SrLaRu2Ge2 [P4mm, #99] by PET-OMAD-S (machine-learned potential) → lowest ω_opt(Γ) (< 0 if imaginary) 103.1 cm-1